At the GGA-PBEsol level, wurtzite GaN containing 8.33 at.% boron relative to total cations ((0001) film at -1% biaxial strain, one quasi-random Ga44B4N48 cell, single domain) (remark: not checked against measurements) shows an elastic stiffness coefficient c11 (Voigt notation) of 383 GPa, an elastic stiffness coefficient c12 (Voigt notation) of 148 GPa, an elastic stiffness coefficient c13 (Voigt notation) of 101 GPa, an elastic stiffness coefficient c33 (Voigt notation) of 415 GPa and an elastic stiffness coefficient c44 (Voigt notation) of 97 GPa. At the r²SCAN level, wurtzite AlN with Be on 8.33% of the cation sites and Si on 8.33% of the cation sites (stress-free, one quasi-random Al40Be4Si4N48 cell, single domain) (remark: not checked against measurements) shows an elastic stiffness coefficient c11 (Voigt notation) of 410 GPa, an elastic stiffness coefficient c12 (Voigt notation) of 136 GPa, an elastic stiffness coefficient c13 (Voigt notation) of 104 GPa, an elastic stiffness coefficient c33 (Voigt notation) of 377 GPa and an elastic stiffness coefficient c44 (Voigt notation) of 125 GPa. At the r²SCAN level, calcium- and hafnium-codoped wurtzite Al0.75Sc0.25N, with 2.08% and 2.08% of cation sites occupied, respectively (stress-free, one quasi-random Al34Sc12HfCaN48 cell, single domain) (remark: not checked against measurements) shows an elastic stiffness coefficient c11 (Voigt notation) of 316 GPa, an elastic stiffness coefficient c12 (Voigt notation) of 143 GPa, an elastic stiffness coefficient c13 (Voigt notation) of 126 GPa, an elastic stiffness coefficient c33 (Voigt notation) of 243 GPa and an elastic stiffness coefficient c44 (Voigt notation) of 101 GPa. According to r²SCAN, wurtzite AlN with Mg on 16.7% of the cation sites and Ta on 8.33% of the cation sites ((0001) film at -3% biaxial strain, one quasi-random Al36Mg8Ta4N48 cell, single domain) (remark: not checked against measurements) has an elastic stiffness coefficient c11 (Voigt notation) of 384 GPa, an elastic stiffness coefficient c12 (Voigt notation) of 168 GPa, an elastic stiffness coefficient c13 (Voigt notation) of 115 GPa, an elastic stiffness coefficient c33 (Voigt notation) of 368 GPa and an elastic stiffness coefficient c44 (Voigt notation) of 89 GPa. According to r²SCAN, wurtzite AlN with Lu on 8.33% of the cation sites ((0001) film at +3% biaxial strain, one quasi-random Al44Lu4N48 cell, single domain) (remark: not checked against measurements) has an elastic stiffness coefficient c11 (Voigt notation) of 320 GPa, an elastic stiffness coefficient c12 (Voigt notation) of 102 GPa, an elastic stiffness coefficient c13 (Voigt notation) of 109 GPa, an elastic stiffness coefficient c33 (Voigt notation) of 256 GPa and an elastic stiffness coefficient c44 (Voigt notation) of 125 GPa. At the r2SCAN+rVV10 level, polar orthorhombic (Pca21) HfO2 with Eu on 12.5% of the cation sites and compensating vacancies on 3.12% of the O sites (stress-free, one quasi-random Hf28Eu4O62 cell, single domain, axis 1 the long one and 3 along the polarization as counted from fluorite) (remark: not checked against measurements) shows an elastic stiffness coefficient c11 (Voigt notation) of 335 GPa, an elastic stiffness coefficient c22 (Voigt notation) of 378 GPa, an elastic stiffness coefficient c33 (Voigt notation) of 380 GPa, an elastic stiffness coefficient c23 (Voigt notation) of 133 GPa, an elastic stiffness coefficient c13 (Voigt notation) of 115 GPa and an elastic stiffness coefficient c12 (Voigt notation) of 148 GPa. At the r2SCAN+rVV10 level, polar orthorhombic (Pca21) HfO2 with La on 12.5% of the cation sites and compensating vacancies on 3.12% of the O sites ((001) film at 0% biaxial strain, one quasi-random Hf28La4O62 cell, single domain, axis 1 the long one and 3 along the polarization as counted from fluorite) (remark: not checked against measurements) shows an elastic stiffness coefficient c11 (Voigt notation) of 319 GPa, an elastic stiffness coefficient c22 (Voigt notation) of 359 GPa, an elastic stiffness coefficient c33 (Voigt notation) of 379 GPa, an elastic stiffness coefficient c23 (Voigt notation) of 134 GPa, an elastic stiffness coefficient c13 (Voigt notation) of 118 GPa and an elastic stiffness coefficient c12 (Voigt notation) of 131 GPa. At the HSE level, w-AlN:La with La at 16.7% of cation sites, located in every other (0001) cation plane (stress-free, Al40La8N48 cell, single domain) (remark: not checked against measurements) shows an elastic stiffness coefficient c11 (Voigt notation) of 281 GPa, an elastic stiffness coefficient c12 (Voigt notation) of 119 GPa, an elastic stiffness coefficient c13 (Voigt notation) of 102 GPa, an elastic stiffness coefficient c33 (Voigt notation) of 316 GPa and an elastic stiffness coefficient c44 (Voigt notation) of 66 GPa. According to DFT-LDA, polar orthorhombic (Pca21) Hf0.5Zr0.5O2 with La on 12.5% of the cation sites and compensating vacancies on 3.12% of the O sites ((001) film at +2% biaxial strain, one quasi-random Hf14Zr14La4O62 cell, single domain, axis 1 the long one and 3 along the polarization as counted from fluorite) (remark: not checked against measurements; the polar phase is strongly distorted) has an elastic stiffness coefficient c11 (Voigt notation) of 262 GPa, an elastic stiffness coefficient c22 (Voigt notation) of 340 GPa, an elastic stiffness coefficient c33 (Voigt notation) of 346 GPa, an elastic stiffness coefficient c23 (Voigt notation) of 123 GPa, an elastic stiffness coefficient c13 (Voigt notation) of 105 GPa and an elastic stiffness coefficient c12 (Voigt notation) of 94 GPa. According to GGA-PBEsol, polar orthorhombic (Pca21) Hf0.5Zr0.5O2 with Ge on 6.25% of the cation sites ((111) film at -1% biaxial strain, one quasi-random Hf15Zr15Ge2O64 cell, single domain, axis 1 the long one and 3 along the polarization as counted from fluorite) (remark: not checked against measurements) has an elastic stiffness coefficient c11 (Voigt notation) of 333 GPa, an elastic stiffness coefficient c22 (Voigt notation) of 375 GPa, an elastic stiffness coefficient c33 (Voigt notation) of 377 GPa, an elastic stiffness coefficient c23 (Voigt notation) of 132 GPa, an elastic stiffness coefficient c13 (Voigt notation) of 108 GPa and an elastic stiffness coefficient c12 (Voigt notation) of 133 GPa. According to HSE, cation-codoped polar orthorhombic HfO2 containing In (6.25% of cation sites) and Ta (6.25% of cation sites) (stress-free, one quasi-random Hf28In2Ta2O64 cell, single domain, axis 1 the long one and 3 along the polarization as counted from fluorite) (remark: not checked against measurements) has an elastic stiffness coefficient c11 (Voigt notation) of 349 GPa, an elastic stiffness coefficient c22 (Voigt notation) of 413 GPa, an elastic stiffness coefficient c33 (Voigt notation) of 405 GPa, an elastic stiffness coefficient c23 (Voigt notation) of 132 GPa, an elastic stiffness coefficient c13 (Voigt notation) of 96 GPa and an elastic stiffness coefficient c12 (Voigt notation) of 136 GPa. At the DFT-LDA level, wurtzite ZnO with S on 4.17% of the anion sites (stress-free, Zn48O46S2 cell, single domain) (remark: not checked against measurements) shows an elastic stiffness coefficient c11 (Voigt notation) of 215 GPa, an elastic stiffness coefficient c12 (Voigt notation) of 133 GPa, an elastic stiffness coefficient c13 (Voigt notation) of 119 GPa, an elastic stiffness coefficient c33 (Voigt notation) of 234 GPa and an elastic stiffness coefficient c44 (Voigt notation) of 37 GPa. According to r²SCAN, wurtzite Al0.75Sc0.25N containing 8.33 at.% boron relative to total cations ((0001) film at -2% biaxial strain, one quasi-random Al32Sc12B4N48 cell, single domain) (remark: not checked against measurements) has an elastic stiffness coefficient c11 (Voigt notation) of 323 GPa, an elastic stiffness coefficient c12 (Voigt notation) of 154 GPa, an elastic stiffness coefficient c13 (Voigt notation) of 126 GPa, an elastic stiffness coefficient c33 (Voigt notation) of 296 GPa and an elastic stiffness coefficient c44 (Voigt notation) of 88 GPa. At the HSE level, wurtzite Al0.75Sc0.25N with substitutional Mg on 18.8% of cations, charge-compensated by N vacancies on 6.25% of the N sublattice (stress-free, one quasi-random Al27Sc12Mg9N45 cell, single domain) (remark: not checked against measurements) shows an elastic stiffness coefficient c11 (Voigt notation) of 254 GPa, an elastic stiffness coefficient c12 (Voigt notation) of 128 GPa, an elastic stiffness coefficient c13 (Voigt notation) of 109 GPa, an elastic stiffness coefficient c33 (Voigt notation) of 96 GPa and an elastic stiffness coefficient c44 (Voigt notation) of 95 GPa. According to r²SCAN, polar orthorhombic (Pca21) Hf0.5Zr0.5O2 with Be on 3.12% of the cation sites and compensating vacancies on 1.56% of the O sites ((111) film at 0% biaxial strain, one quasi-random Zr16Hf15BeO63 cell, single domain, axis 1 the long one and 3 along the polarization as counted from fluorite) (remark: not checked against measurements) has an elastic stiffness coefficient c11 (Voigt notation) of 345 GPa, an elastic stiffness coefficient c22 (Voigt notation) of 385 GPa, an elastic stiffness coefficient c33 (Voigt notation) of 376 GPa, an elastic stiffness coefficient c23 (Voigt notation) of 123 GPa, an elastic stiffness coefficient c13 (Voigt notation) of 100 GPa and an elastic stiffness coefficient c12 (Voigt notation) of 132 GPa. According to r2SCAN+rVV10, wurtzite Al0.83Sc0.17N containing 8.33 at.% lanthanum relative to total cations (stress-free, one quasi-random Al36Sc8La4N48 cell, single domain) (remark: not checked against measurements) has an elastic stiffness coefficient c11 (Voigt notation) of 286 GPa, an elastic stiffness coefficient c12 (Voigt notation) of 143 GPa, an elastic stiffness coefficient c13 (Voigt notation) of 116 GPa, an elastic stiffness coefficient c33 (Voigt notation) of 257 GPa and an elastic stiffness coefficient c44 (Voigt notation) of 85 GPa.